monoclinic Ba3 Ga10 Ge1 O20 in C2/m, No. 12, (010) slab, top layer 2 O, then 2 Ga, from the bulk band edges; r2SCAN; electron affinity 3.90 eV